Calculated properties

formula & symmetry & functional & result \\
\hline
rhombohedral C60 polymer (C) & R-3m & r²SCAN+rVV10 & r2SCAN BTE mean free path Λ50 at 50% thermal conductivity accumulation at 300 K 824.1 nm; direction-averaged phonon thermal conductivity of the isotopically pure crystal at 300 K from the Boltzmann transport equation with r2SCAN 145.66 W/m·K; 4ph scattering rate Γ_4ph normalised by the total rate for heat-carrying modes at 300 K (BTE with r2SCAN force constants) 1.2 %; isotope effect P = κ_pure/κ_nat − 1 on the lattice thermal conductivity at 300 K in vdW-corrected r2SCAN 1.58 % \\
CuMnGaS3 & Cm & r2SCAN & r2SCAN BTE mean free path Λ50 at 50% thermal conductivity accumulation at 300 K 127.5 nm; r2SCAN four-phonon scattering fraction for heat-carrying modes at 300 K 16.7 % \\
Mg₂CoCr₃S₈ & R-3m & r2SCAN & r2SCAN BTE mean free path Λ50 at 50% thermal conductivity accumulation at 300 K 136.3 nm; 4ph scattering rate Γ_4ph normalised by the total rate for heat-carrying modes at 300 K (BTE with r2SCAN force constants) 4.1 % \\
In₅SnSb₃Te & P1 & r²SCAN+rVV10 & r2SCAN BTE mean free path Λ50 at 50% thermal conductivity accumulation at 300 K 158.5 nm; 4ph scattering rate Γ_4ph normalised by the total rate for heat-carrying modes at 300 K (BTE with r2SCAN force constants) 18.5 % \\
LuNbN₂ & Pnma & r2SCAN & r2SCAN BTE mean free path Λ50 at 50% thermal conductivity accumulation at 300 K 42.2 nm; r2SCAN four-phonon scattering fraction for heat-carrying modes at 300 K 2.96 % \\
Hf₇ZrO₁₆ & P-1 & r2SCAN & r2SCAN BTE mean free path Λ50 at 50% thermal conductivity accumulation at 300 K 54.7 nm; 4ph scattering rate Γ_4ph normalised by the total rate for heat-carrying modes at 300 K (BTE with r2SCAN force constants) 3.0 % \\
Cu3AsSe2S2 & Pmn21 & r2SCAN & r2SCAN BTE mean free path Λ50 at 50% thermal conductivity accumulation at 300 K 76.4 nm; 4ph scattering rate Γ_4ph normalised by the total rate for heat-carrying modes at 300 K (BTE with r2SCAN force constants) 10.3 % \\
Sc₃AsTe₃ & P2₁/m & r²SCAN+rVV10 & r2SCAN BTE mean free path Λ50 at 50% thermal conductivity accumulation at 300 K 42.2 nm; 4ph scattering rate Γ_4ph normalised by the total rate for heat-carrying modes at 300 K (BTE with r2SCAN force constants) 4.8 % \\
Al₂C & P6₃/mmc & r2SCAN & r2SCAN BTE mean free path Λ50 at 50% thermal conductivity accumulation at 300 K 91.3 nm; 4ph scattering rate Γ_4ph normalised by the total rate for heat-carrying modes at 300 K (BTE with r2SCAN force constants) 2.2 % \\
Ca₂Ga₂O₅ & Pbca & r2SCAN & r2SCAN BTE mean free path Λ50 at 50% thermal conductivity accumulation at 300 K 32.9 nm; direction-averaged phonon thermal conductivity of the isotopically pure crystal at 300 K from the Boltzmann transport equation with r2SCAN 2.67 W/m·K; 4ph scattering rate Γ_4ph normalised by the total rate for heat-carrying modes at 300 K (BTE with r2SCAN force constants) 13.3 % \\
Hf₄PdC₃ & R-3m & r²SCAN+rVV10 & r2SCAN BTE mean free path Λ50 at 50% thermal conductivity accumulation at 300 K 14.2 nm; 4ph scattering rate Γ_4ph normalised by the total rate for heat-carrying modes at 300 K (BTE with r2SCAN force constants) 11.3 % \\
Cu₃AlSe₄ & I-42m & r2SCAN & r2SCAN BTE mean free path Λ50 at 50% thermal conductivity accumulation at 300 K 137.6 nm; 4ph scattering rate Γ_4ph normalised by the total rate for heat-carrying modes at 300 K (BTE with r2SCAN force constants) 18.2 % \\
SrHfP₂ & R-3m & r2SCAN & r2SCAN BTE mean free path Λ50 at 50% thermal conductivity accumulation at 300 K 27.5 nm; 4ph scattering rate Γ_4ph normalised by the total rate for heat-carrying modes at 300 K (BTE with r2SCAN force constants) 8.1 %; κL(isotopically pure)/κL(natural) − 1 (r2SCAN, 300 K) 1.5 % \\
Hf₂AlN MAX phase & P6₃/mmc & r2SCAN & r2SCAN BTE mean free path Λ50 at 50% thermal conductivity accumulation at 300 K 77.8 nm; 4ph scattering rate Γ_4ph normalised by the total rate for heat-carrying modes at 300 K (BTE with r2SCAN force constants) 7.0 % \\
Ca2V3O8 & C2/m & r2SCAN & r2SCAN BTE mean free path Λ50 at 50% thermal conductivity accumulation at 300 K 24.9 nm; 4ph scattering rate Γ_4ph normalised by the total rate for heat-carrying modes at 300 K (BTE with r2SCAN force constants) 4.5 % \\
MnSc₂O₄ & Fd-3m & r2SCAN & r2SCAN BTE mean free path Λ50 at 50% thermal conductivity accumulation at 300 K 111.0 nm; 4ph scattering rate Γ_4ph normalised by the total rate for heat-carrying modes at 300 K (BTE with r2SCAN force constants) 4.0 % \\
Sc₃MoO₆ & R-3 & r2SCAN & r2SCAN BTE mean free path Λ50 at 50% thermal conductivity accumulation at 300 K 64.4 nm; 4ph scattering rate Γ_4ph normalised by the total rate for heat-carrying modes at 300 K (BTE with r2SCAN force constants) 2.6 % \\
Cu₃SbTe₄ & I-42m & r²SCAN+rVV10 & r2SCAN BTE mean free path Λ50 at 50% thermal conductivity accumulation at 300 K 73.6 nm; 4ph scattering rate Γ_4ph normalised by the total rate for heat-carrying modes at 300 K (BTE with r2SCAN force constants) 16.1 % \\
MgSe₂O₅ (magnesium diselenite) & Pbcn & r2SCAN & r2SCAN BTE mean free path Λ50 at 50% thermal conductivity accumulation at 300 K 27.5 nm; 4ph scattering rate Γ_4ph normalised by the total rate for heat-carrying modes at 300 K (BTE with r2SCAN force constants) 11.9 % \\
LiMnHfSe₄ & Imma & r2SCAN & r2SCAN BTE mean free path Λ50 at 50% thermal conductivity accumulation at 300 K 26.9 nm; 4ph scattering rate Γ_4ph normalised by the total rate for heat-carrying modes at 300 K (BTE with r2SCAN force constants) 15.7 % \\
Nb3N2 & R-3c & r2SCAN & r2SCAN BTE mean free path Λ50 at 50% thermal conductivity accumulation at 300 K 110.8 nm; 4ph scattering rate Γ_4ph normalised by the total rate for heat-carrying modes at 300 K (BTE with r2SCAN force constants) 11.1 % \\
BaMnTeO₆ & P312 & r2SCAN & r2SCAN BTE mean free path Λ50 at 50% thermal conductivity accumulation at 300 K 28.4 nm; 4ph scattering rate Γ_4ph normalised by the total rate for heat-carrying modes at 300 K (BTE with r2SCAN force constants) 6.1 % \\
Ba2InO3I & P4/nmm & r²SCAN+rVV10 & r2SCAN BTE mean free path Λ50 at 50% thermal conductivity accumulation at 300 K 16.3 nm; direction-averaged phonon thermal conductivity of the isotopically pure crystal at 300 K from the Boltzmann transport equation with r2SCAN 1.81 W/m·K; 4ph scattering rate Γ_4ph normalised by the total rate for heat-carrying modes at 300 K (BTE with r2SCAN force constants) 16.3 %; r2SCAN Boltzmann-transport lattice thermal conductivity κl along the best-conducting direction at 300 K 2.42 W/m·K \\
Mg₃MnTe₄ & P-4m2 & r2SCAN & r2SCAN BTE mean free path Λ50 at 50% thermal conductivity accumulation at 300 K 176.9 nm; 4ph scattering rate Γ_4ph normalised by the total rate for heat-carrying modes at 300 K (BTE with r2SCAN force constants) 19.3 %; κL(isotopically pure)/κL(natural) − 1 (r2SCAN, 300 K) 3.37 % \\
Sn2Te3 & R-3m & r²SCAN+rVV10 & r2SCAN BTE mean free path Λ50 at 50% thermal conductivity accumulation at 300 K 13.9 nm; 4ph scattering rate Γ_4ph normalised by the total rate for heat-carrying modes at 300 K (BTE with r2SCAN force constants) 8.2 % \\
Tl₂Hg₅Te₈ & I-4m2 & r²SCAN+rVV10 & r2SCAN BTE mean free path Λ50 at 50% thermal conductivity accumulation at 300 K 14.9 nm; 4ph scattering rate Γ_4ph normalised by the total rate for heat-carrying modes at 300 K (BTE with r2SCAN force constants) 43.9 % \\
Sc3AuN & Imma & r2SCAN & r2SCAN BTE mean free path Λ50 at 50% thermal conductivity accumulation at 300 K 9.5 nm; 4ph scattering rate Γ_4ph normalised by the total rate for heat-carrying modes at 300 K (BTE with r2SCAN force constants) 12.0 % \\
GaSn₂Sb & I-42d & r²SCAN+rVV10 & r2SCAN BTE mean free path Λ50 at 50% thermal conductivity accumulation at 300 K 263.5 nm; 4ph scattering rate Γ_4ph normalised by the total rate for heat-carrying modes at 300 K (BTE with r2SCAN force constants) 14.7 %; isotope effect P = κ_pure/κ_nat − 1 on the lattice thermal conductivity at 300 K in vdW-corrected r2SCAN 2.22 % \\
In2SnSe & I-42d & r2SCAN & r2SCAN BTE mean free path Λ50 at 50% thermal conductivity accumulation at 300 K 97.6 nm; 4ph scattering rate Γ_4ph normalised by the total rate for heat-carrying modes at 300 K (BTE with r2SCAN force constants) 17.0 % \\
NbSe₄ & P-1 & r²SCAN+rVV10 & r2SCAN BTE mean free path Λ50 at 50% thermal conductivity accumulation at 300 K 47.8 nm; 4ph scattering rate Γ_4ph normalised by the total rate for heat-carrying modes at 300 K (BTE with r2SCAN force constants) 9.2 % \\
MnAs₂Se₄ & C2/m & r²SCAN+rVV10 & r2SCAN BTE mean free path Λ50 at 50% thermal conductivity accumulation at 300 K 14.1 nm; 4ph scattering rate Γ_4ph normalised by the total rate for heat-carrying modes at 300 K (BTE with r2SCAN force constants) 7.0 % \\
α-MnS & Fm-3m & r2SCAN & r2SCAN BTE mean free path Λ50 at 50% thermal conductivity accumulation at 300 K 50.2 nm; 4ph scattering rate Γ_4ph normalised by the total rate for heat-carrying modes at 300 K (BTE with r2SCAN force constants) 26.8 % \\